formula	symmetry	method	Debye temperature (elastic) [K]
YNaOS	#166	DFT (PBEsol)	396.4
Na$_2$CdSnBr$_6$	#146	r2SCAN meta-GGA	154.8